CuCr2O4 [I41/amd], (001) surface, ending in half a plane of Cu over Cr2O4, from the bulk band edges
functional: r2SCAN
ionization potential: 4.90 eV

Ga$_{2}$Si$_{2}$O$_{7}$ [P2$_{1}$/c], (001)-oriented surface, terminated by a half-occupied layer of O, with GaO beneath, from the bulk band edges
functional: HSE06
ionization potential: 10.12 eV

CaGa$_{2}$O$_{4}$ (calcium gallate) [P2$_{1}$/c], (001)-oriented surface, terminated by 2 O, with O, O, Ga, Ga, CaGa and Ga beneath, from the bulk band edges
functional: HSE06
ionization potential: 8.42 eV

Na2RuO3 [C2/c], (111) surface, ending in O over O, from the bulk band edges
functional: r2SCAN
ionization potential: 3.41 eV

K3O(NO2) [I4cm], (110) surface, ending in K over K2O2, from the bulk band edges
functional: r2SCAN
ionization potential: 2.36 eV

half-Heusler TiCoAs, (100)-oriented surface, terminated by a half-occupied layer of Co, with TiAs beneath, from the bulk band edges
functional: HSE06
ionization potential: 4.41 eV

Y$_{4}$Al$_{2}$O$_{9}$ (YAM) [P2$_{1}$/c], (001)-oriented surface, terminated by a half-occupied layer of O, with O, Y, Y, O, O, Al, AlO$_{3}$, Y, Y, O, O, O, O, Y, Y, AlO$_{3}$, Al, O, O, Y, Y, O and 2 O beneath, from the bulk band edges
functional: HSE06
ionization potential: 6.92 eV

BiAsSe$_{3}$ [R3m], (0001)-oriented surface, Se-terminated, with As beneath, from the bulk band edges
functional: r2SCAN+rVV10
ionization potential: 5.62 eV

KPO2NH [R-3], (10-11) surface, ending in O (out of O2N) over H, PNH, ON (out of O2N) and O, from the bulk band edges
functional: HSE06
ionization potential: 8.62 eV

Sr$_{3}$CaIrO$_{6}$ [R$\bar{3}$c], (02$\bar{2}$1)-oriented surface, O-terminated, with SrCaO (out of SrCaO$_{2}$) and O beneath, from the bulk band edges
functional: r2SCAN
ionization potential: 2.93 eV

SnGeO$_{3}$ [P2$_{1}$/c], (100)-oriented surface, O-terminated, with Ge beneath, from the bulk band edges
functional: r2SCAN+rVV10
ionization potential: 6.07 eV

Hg(OH)F (mercury(II) hydroxide fluoride) [P2$_{1}$2$_{1}$2$_{1}$], (010)-oriented surface, OF-terminated, with Hg$_{2}$H$_{2}$ beneath, from the bulk band edges
functional: HSE06
ionization potential: 7.67 eV

HgCdTe2 [Pmn21], (110) surface, ending in HgCdTe2 over HgCdTe2, from the bulk band edges
functional: r2SCAN+rVV10
ionization potential: 5.25 eV

SrMgF4 [Cmc21], (010) surface, ending in F over SrF, from the bulk band edges
functional: r2SCAN
ionization potential: 8.82 eV

spinel MnRh$_{2}$O$_{4}$, (100)-oriented surface, terminated by a half-occupied layer of Mn, with 2 O beneath, from the bulk band edges
functional: HSE06
ionization potential: 5.33 eV

NaCrSi2O6 [C2/c], (11-1) surface, ending in NaO over SiO, from the bulk band edges
functional: r2SCAN+U
ionization potential: 6.71 eV